Computed values

Within hybrid DFT (HSE06), a substitutional Os impurity at the Si site in β-silicon nitride [P6_3/m] (charge +2, spin 1, about Cs symmetry, nucleus: N with 2 Si at 1.76 to 1.79 Å and 1 Os at 1.86 Å, 1.86 Å from the atom with the most spin, mean of 2 alike) (remark: the ground state is unsure) is found to have a smallest-magnitude principal value of the ¹⁴N hyperfine tensor of -1.55 MHz, a principal component of A(¹⁴N) with the second-largest magnitude of -3.81 MHz, a principal ¹⁴N hyperfine coupling constant of largest magnitude of 11.9 MHz and a core spin-polarisation contribution to the ¹⁴N Fermi contact term of -5.39 MHz.

Within hybrid DFT (HSE06), a substitutional Nb impurity at the Ga site in gallium(III) nitride (charge 0, spin 1, about C3v symmetry, nucleus: N with 4 Ga at 1.94 to 1.96 Å, 5.07 Å from the atom with the most spin, mean of 3 alike) is found to have a smallest-magnitude principal value of the ¹⁴N hyperfine tensor of 0.95 MHz, a principal component of A(¹⁴N) with the second-largest magnitude of 0.96 MHz, a principal ¹⁴N hyperfine coupling constant of largest magnitude of 1.26 MHz and a core spin-polarisation contribution to the ¹⁴N Fermi contact term of -0.04 MHz.

The Hf-vacancy pair (Hf(Al)–V(Al)) in aluminum nitride (charge +1, spin 3/2, about Cs symmetry, nucleus: N with 3 Al at 1.89 to 1.94 Å, 3.54 Å from the atom with the most spin) was studied in hybrid DFT (HSE06) (remark: the ground state is unsure), where its smallest-magnitude principal value of the ¹⁴N hyperfine tensor equals -2.47 MHz, its principal component of A(¹⁴N) with the second-largest magnitude equals -2.53 MHz, its principal ¹⁴N hyperfine coupling constant of largest magnitude equals 34.1 MHz and its core spin-polarisation contribution to the ¹⁴N Fermi contact term equals -12.2 MHz.

The Be-Si pair (Be(B)–Si(B)) in h-boron nitride [P6_3/mmc] (at the measured lattice, charge +1, spin 1/2, about C1 symmetry, nucleus: N with 2 B at 1.45 to 1.46 Å and 1 Be at 1.58 Å, with the most spin) was studied in hybrid DFT (HSE06), where its smallest-magnitude principal value of the ¹⁴N hyperfine tensor equals -9.71 MHz, its principal component of A(¹⁴N) with the second-largest magnitude equals -9.77 MHz, its principal ¹⁴N hyperfine coupling constant of largest magnitude equals 72.5 MHz and its core spin-polarisation contribution to the ¹⁴N Fermi contact term equals -26.8 MHz.